Calculated properties

compound & space group & system & functional & remark & result \\
\hline
orthorhombic Ru$_{3}$La$_{2}$Ge$_{5}$ & Ibam, orthorhombic & at the r2SCAN equilibrium geometry, lattice constants ordered c < a < b & r2SCAN+SOC + Boltzmann transport with a constant mean free path & not checked against measurements & three-axis-averaged transverse orbital Δρ/ρ(0) at Bℓ = 100 T nm (ℓ the mean free path) 6.1 %; three-axis-averaged transverse orbital Δρ/ρ(0) at Bℓ = 1000 T nm (ℓ the mean free path) 160 %; ordinary (orbital) longitudinal magnetoresistance averaged over three axes at a field–mean-free-path product of 100 T nm 2.4 %; ordinary (orbital) longitudinal magnetoresistance averaged over three axes at a field–mean-free-path product of 1000 T nm 27 % \\
bare Ru(0001) facet & - & reaction MoO2Cl* → MoO2* + Cl* (further dissociation; following MoO2Cl2 → MoO2Cl* + Cl*; the grafted Mo is bonded to three Ru of the surface), slab model with a 1.01 nm² lateral cell & transition-state theory on rev-vdW-DF2//r2SCAN+rVV10 & not checked against measurements; a higher saddle may lie on the way & log10 of the rate coefficient for crossing the barrier, in s⁻¹, at 100 °C 4.9; log10 of the rate coefficient for crossing the barrier, in s⁻¹, at 200 °C 6.4; log10 of the rate coefficient for crossing the barrier, in s⁻¹, at 300 °C 7.3; log10 of the rate coefficient for crossing the barrier, in s⁻¹, at 400 °C 8.0 \\
pseudomorphic Ru on bare MgO(100) & - & 2 monolayers & r2SCAN+rVV10 & - & work function 4.70 eV; d$_{min}$(first layer–O_sub) 2.22 Å; mean Bader charge per first-layer atom -0.14 e; unsigned Hirshfeld spin moment per atom in the outermost layer 1.12 μB; d-band center of the topmost atomic layer (E$_{F}$ = 0) -1.57 eV \\
a-InGaO (In:Ga = 3:1) & - & 13 non-hydroxyl O atoms (those within 4 Å of the defect) at interstitial H (charge +1; as a hydroxyl; nearest metals Ga at 2.5 Å, In at 2.7 Å, Ga at 2.9 Å, Ga at 3.2 Å and In at 3.2 Å) & r2SCAN & not checked against measurements; a learned potential made the glass; without the cell's charged background, about 0.2 eV higher per unit of positive charge & average initial-state O 1s core-level binding energy shift relative to the same atoms in the defect-free structure 0.17 eV \\
La,F-codoped polar orthorhombic ZrO$_{2}$ (Pca2₁) with La on 6.25% of cation sites and F on 3.12% of anion sites & - & zero stress, single Zr$_{30}$La$_{2}$O$_{62}$F$_{2}$ SQS, single domain, axis 1 ∥ long axis, axis 3 ∥ P (fluorite reference) & LDA & not checked against measurements & stiffness coefficient C44 81 GPa; stiffness coefficient C55 81 GPa; stiffness coefficient C66 115 GPa \\
amorphous oxide with a metal composition of In:Ga:Zn = 1:1:4 & - & 12 O atoms (those within 4 Å of the defect) at an O vacancy (charge 0; the missing O was bonded to 1 Ga and 2 Zn; nearest metals Zn at 1.5 Å, Ga at 1.6 Å, Zn at 1.8 Å, Zn at 3.4 Å and In at 3.6 Å) & r2SCAN & not checked against measurements; a learned potential made the glass & average initial-state O 1s core-level binding energy shift relative to the same atoms in the defect-free structure -0.02 eV \\
rutile (titanium(IV) oxide) & - & copper on the titanium site & DD-RSH-CAM & this method missed its lab check on levels & zero-phonon line for electron capture in charge state -1 3.06 eV; lattice reorganization energy λ (e⁻ capture, initial q = -1) 1.02 eV; average phonon energy for electron capture in charge state -1 83 meV; lower limit on the Huang–Rhys factor for electron capture by a center of charge -1 12.2; classical electron capture barrier ΔE$_{b}$ (initial charge -1) 1.03 eV; PL peak position for radiative electron capture by the -1 charge state 2.05 eV \\
InGaZnO$_{4}$ (amorphous) & - & Zn atom (bonded to 5 O; to 4 O without the defect; 3.75 Å from the defect) at an O vacancy holding one H (charge +1; as H on metal; the missing O was bonded to 2 In and 2 Zn; nearest metals In at 2.0 Å, Zn at 2.2 Å, Zn at 2.2 Å, In at 2.6 Å and Zn at 3.2 Å) & HSE06 on r2SCAN geometries & such values missed their lab check; a learned potential made the glass & C_Q (e²qQ/h) of ⁶⁷Zn 21.9 MHz \\
(100) HfF$_{4}$ surface & - & reaction Hf* + 4 F* + Htfac(g) → Hf vacancy + HfF3(tfac)(g) + HF(g) (tfac = trifluoroacetylacetonate) at a top Hf atom (originally bonded to 6 F), periodic surface cell, 1.52 nm² in area & r2SCAN+rVV10 & this method missed its lab check on which materials etch & ΔE$_{rxn}$ per atom removed (overall reaction) 3.46 eV \\
hydrogenated amorphous SiCN with 39 atomic percent hydrogen (simulated as Si$_{36}$N$_{22}$C$_{28}$H$_{54}$) & - & reaction Si-H + HF → Si-F + H2 of one molecule with one Si-H bond, at one 1.49 Å bond picked for a low transition state, with the attacked Si bonded to 1 H, 2 N and 1 C, and the leaving H to 1 Si, with the molecule beside it, before it reacts & r2SCAN+rVV10 & the glass is a bond-switching model & r(Si_attacked–H_leaving) 1.51 Å; distance between the attacked Si and the F of the molecule 3.53 Å; internuclear distance r from the transferred H to the F of the attacking molecule 0.95 Å; interatomic distance from the departing H to the transferring H 1.41 Å \\
amorphous oxide with a metal composition of In:Ga:Zn = 2:1:1 & - & Zn atom (bonded to 4 O; to 5 O without the defect; 2.22 Å from the defect) at an O vacancy (charge 0; the missing O was bonded to 2 In, 1 Ga and 1 Zn; nearest metals Ga at 1.7 Å, In at 2.0 Å, In at 2.2 Å, Zn at 2.2 Å and Zn at 3.1 Å) & HSE06 on r2SCAN geometries & such values missed their lab check; a learned potential made the glass; it may ionize in a larger cell & C_Q (e²qQ/h) of ⁶⁷Zn 19.6 MHz \\
the reaction Mo(CH3C(CH2)(CH3)N)* → Mo* + CH3C(CH2)(CH3)N* on Si-terminated Mo3Si(110) & - & - & rev-vdW-DF2 & this method puts whole depositions too far uphill & ΔE$_{rxn}$ (species adsorbed separately) 0.16 eV \\
gallium mononitride & P6$_{3}$mc, hexagonal & ordered alloy with iron at a site fraction x = 1/8 on the gallium sublattice, wurtzite-type, uncharged Ga$_{7}$FeN$_{8}$ cell in space group P3m1, [0001] tensile loading with all other stresses relaxed to zero & r2SCAN & - & Cauchy stress at 13.9% tensile strain 34.1 GPa; Cauchy stress at 15% tensile strain 33.6 GPa; Cauchy stress at 15.6% tensile strain 33.3 GPa; Cauchy stress at 16.2% tensile strain 32.1 GPa; Cauchy stress at 17.5% tensile strain 28.7 GPa \\
a-InZnO (In:Zn = 1:5) & - & Zn atom (bonded to 4 O; to 5 O without the defect; 3.95 Å from the defect) at an O vacancy (charge +2; the missing O was bonded to 2 In and 2 Zn; nearest metals In at 1.8 Å, Zn at 2.2 Å, Zn at 2.5 Å, In at 2.9 Å and Zn at 3.2 Å) & r2SCAN & not checked against measurements; a learned potential made the glass; without the cell's charged background, about 0.2 eV higher per unit of positive charge; with the core hole its sign may differ & Zn 1s BE shift (initial state only) vs. mean Zn BE of the defect-free film -0.23 eV; Zn 1s binding energy shift in the initial-state approximation, relative to the same atom without the defect 0.11 eV \\
cyclo[C(CHCH$_{3}$)CHCHCHCH](ads) on NiAl(110), Al/Ni-terminated & - & - & r2SCAN+rVV10//rev-vdW-DF2 & the same calculation in rev-vdW-DF2 missed its lab check on binding energies & ΔG$_{ads}$ (harmonic approximation, 200 °C, 10 Pa) -0.21 eV; ΔG$_{ads}$ (harmonic approximation, 300 °C, 10 Pa) 0.09 eV; ΔG$_{ads}$ (harmonic approximation, 400 °C, 10 Pa) 0.38 eV \\
a-SiO$_{2}$-coated a-InGaZnO$_{4}$ (model structure 2) & - & In atom (bonded to 6 O at 2.06 to 2.42 Å; 0.1 Å into the amorphous InGaZnO4 from the interface) in a stack & r2SCAN ΔSCF on HSE06 geometries & atoms' shifts narrowly missed their lab check; one small model of the interface & ΔE$_{B}$(In 3d) referenced to the average line position inside the a-InGaZnO$_{4}$ layer -0.15 eV \\
trisilicon tetranitride & - & N primary knock-on atom (PKA), β-Si$_{3}$N$_{4}$, site on a C$_{3}$ axis, CN = 3 (Si), 182-atom cell, T = 0 K, E$_{PKA}$ = 14.3 eV, initial velocity ≈3° off [-1010], 50° from a PKA→neighbor bond, impact parameter b = 1.3 Å to Si at 1.1 Å along the path, one MD run & r2SCAN molecular dynamics & - & primary knock-on atom (PKA) kinetic energy E$_{k}$ at a simulation time of 28.04 fs 0.71 eV; primary knock-on atom (PKA) kinetic energy E$_{k}$ at a simulation time of 41.48 fs 0.10 eV; primary knock-on atom (PKA) kinetic energy E$_{k}$ at a simulation time of 59.02 fs 0.09 eV; primary knock-on atom (PKA) kinetic energy E$_{k}$ at a simulation time of 87.09 fs 0.07 eV; primary knock-on atom (PKA) kinetic energy E$_{k}$ at a simulation time of 132.04 fs 0.43 eV; primary knock-on atom (PKA) kinetic energy E$_{k}$ at a simulation time of 195.2 fs 0.09 eV \\
3C-carborundum & - & tantalum interstitial & DD-RSH-CAM & a lower state may be missing; spin-orbit coupling matters here, and is left out; less sure for a partly filled d or f shell; an unsure finite-size correction; a charge may not be stable; this method missed its lab check & (+4/+5) transition level above the valence band 0.47 eV; (+4/+5) transition level below the conduction band 1.97 eV \\
Si$_{4}$O$_{5}$N$_{2}$-covered Si(001) & - & O atom (bonded to 2 Si at 1.62 to 1.68 Å with an angle of 124°; 0.2 Å into the Si from the interface) in a stack & HSE06 ΔSCF & atoms' shifts narrowly missed their lab check; one small model of the interface; includes this model's interface dipole & ΔE$_{B}$(O 1s) referenced to the average line position inside the a-Si$_{4}$O$_{5}$N$_{2}$ layer -1.09 eV \\
polar orthorhombic (Pca21) Hf0.5Zr0.5O2 with Pb on 6.25% of the cation sites and compensating vacancies on 3.12% of the O sites & - & stress-free, one quasi-random Hf15Zr15Pb2O62 cell, single domain, axis 1 the long one and 3 along the polarization as counted from fluorite & r2SCAN & not checked against measurements & e$_{33}$ -1.19 C m⁻²; e$_{31}$ -1.83 C m⁻²; e$_{32}$ -1.75 C m⁻²; e$_{15}$ -0.29 C m⁻²; e$_{24}$ 0.61 C m⁻² \\
a-InZnO (In:Zn = 1:3) & - & O atom (bonded to 2 In and 2 Zn at 1.93 to 2.16 Å), non-defective cell, melt-quench realization 2 & r2SCAN with semicore states & such values missed their lab check; a learned potential made the glass & oxygen-17 quadrupolar coupling C_Q -1.55 MHz \\
clean (111) facet of Cu & - & reaction Ta(NMe2)5 → Ta(NMe2)4* + NMe2* (Ta(NMe2)5 = pentakis(dimethylamido)tantalum) at a full inhibitor layer of acetylacetone (enol) (bound by Hacac → C5H7O2* + ½ H2; 2.7 per nm²), less one molecule per cell,, 1.48 nm² of surface per supercell & r2SCAN+rVV10 & an unconfirmed saddle; the inhibitors move aside, over an unknown barrier & Bader charge of the reacting Cu atom at the transition state 0.10 e; Bader charge of the reacting Ta atom at the transition state 2.46 e; Bader charge of the reacting N atom at the transition state -1.16 e \\
otherwise hydrogen-covered silicon (110) surface & - & reaction PH2C(CH3)3(g) → PHC(CH3)3* + H* (dissociative adsorption) at two bonded surface atoms (bare Si and bare Si), slab model with a 1.25 nm² lateral cell & HSE06-D3(BJ)//r2SCAN+rVV10 & not checked against measurements & precursor-state adsorption energy before reaction (negative = bound) -1.77 eV; ΔE$_{rxn}$ from the separated reactants to the product -2.26 eV \\
zinc blende aluminium arsenide & - & antimony on the aluminum site, net charge +2 per defect, number density 1 x 10^20/cm^3, scattering by free charge carriers excluded & r2SCAN + T-matrix and Boltzmann transport & this method missed its lab check on dopants that give free carriers; the defect's scattering is probably a little low & avg. phonon-defect scattering rate (ΔIFC only, f = 0.5 THz) 0.0038 ns⁻¹; avg. phonon-defect scattering rate (ΔIFC only, f = 1 THz) 0.099 ns⁻¹; avg. phonon-defect scattering rate (ΔIFC only, f = 1.5 THz) 0.64 ns⁻¹; avg. phonon-defect scattering rate (ΔIFC only, f = 2 THz) 2.9 ns⁻¹; avg. phonon-defect scattering rate (ΔIFC only, f = 3 THz) 44 ns⁻¹; avg. phonon-defect scattering rate (ΔIFC only, f = 4 THz) 22 ns⁻¹ \\